Computed values

1. NbW (Cmmm, no. 65): r²SCAN-L density of states within about 0.2 eV of the Fermi energy 0.710 states/eV per atom, ⟨v_F⟩ 6.705 10⁵ m/s
2. B2CoFe (P21/c, no. 14): DFT-PBEsol cell volume per atom 7.6 Å^3/atom
3. Au2CoCuSn4(11-20) (P3m1, no. 156), 10.3 Å film: MS1 (remark: doubtful: it includes the strain energy of another functional's geometry) surface formation energy 1.00 J m-2
4. Ge2Si5 (I-4m2, no. 119), neutral Ge interstitial, 70-atom cell, Ge-rich: DFT (r2SCAN) (remark: doubtful) formation energy E_f 4.34 eV
5. In5Al2Sb7 (Cm), Ga substituting for Al (site 1 of 2), 1 in 6: MACE-MPA-0 (machine-learned potential) substitutional energy -0.03 eV
6. Ba2Bi (I4/mmm): PET-OMat-S (machine-learned potential) ΔE_f -0.76 eV/atom
7. Pd8PtSr3 (C2/m, no. 12), neutral Sr interstitial, 36-atom cell, from the pure elements: hybrid DFT (HSE06) (remark: doubtful: it includes the strain energy of another functional's geometry) formation energy E_f 1.56 eV
8. SSe5Zr3 (P3m1, no. 156): N12 calculated largest gap near E_F 0.340 eV, calculated energy of the lowest unoccupied state relative to the highest occupied state 0.340 eV